Calculated properties

DFT-r2SCAN run on Y5Ru4Pd intermetallic (P4/mmm) finished: ε′(633 nm) = -3.5, optical dielectric constant (imaginary part, 633 nm) = 12
DFT-r2SCAN run on scandium copper sulfide (Sc4CuS2) (Cmcm) finished: ε′(633 nm) = -0.96, optical dielectric constant (imaginary part, 633 nm) = 11
DFT-r2SCAN run on NbPd6Cu intermetallic (P4/mmm) finished: ε′(633 nm) = 6.9, optical dielectric constant (imaginary part, 633 nm) = 45
DFT-r2SCAN run on C2GeSbV4 (P-6m2) finished: ε′(633 nm) = -2.0, optical dielectric constant (imaginary part, 633 nm) = 18
DFT-r2SCAN run on Fe3Co2 (R-3m) finished: ε′(633 nm) = -1.9, optical dielectric constant (imaginary part, 633 nm) = 16
DFT-r2SCAN run on Ti5NbIr6 intermetallic (Immm) finished: ε′(633 nm) = 15, optical dielectric constant (imaginary part, 633 nm) = 34
DFT-r2SCAN run on Ca2YAg9 intermetallic (R-3m) finished: ε′(633 nm) = -14, optical dielectric constant (imaginary part, 633 nm) = 6.3
DFT-r2SCAN run on YMg4Au2 (P42/mnm) finished: ε′(633 nm) = -17, optical dielectric constant (imaginary part, 633 nm) = 14
DFT-r2SCAN run on Y4Ru2Ag intermetallic (R-3m) finished: ε′(633 nm) = -3.5, optical dielectric constant (imaginary part, 633 nm) = 21
DFT-r2SCAN run on ThRhSn (P-62m) finished: ε′(633 nm) = 6.6, optical dielectric constant (imaginary part, 633 nm) = 25
r2SCAN+rVV10 run on La4SbTe3 (I4/mmm) finished: ε′(633 nm) = 4.3, optical dielectric constant (imaginary part, 633 nm) = 4.5
DFT-r2SCAN run on PuNiIr (Imma) finished: ε′(633 nm) = -8.7, optical dielectric constant (imaginary part, 633 nm) = 27
DFT-r2SCAN run on Co7Zn intermetallic (Fm-3m) finished: ε′(633 nm) = -11, optical dielectric constant (imaginary part, 633 nm) = 17
r2SCAN+rVV10 run on YbBi2 (Cmcm) finished: ε′(633 nm) = -7.4, optical dielectric constant (imaginary part, 633 nm) = 18
DFT-r2SCAN run on Ce2Ir3Cu (R-3m) finished: ε′(633 nm) = -1.1, optical dielectric constant (imaginary part, 633 nm) = 28
DFT-r2SCAN run on Nb2RhIr9 intermetallic (P4/mmm) finished: ε′(633 nm) = -0.40, optical dielectric constant (imaginary part, 633 nm) = 44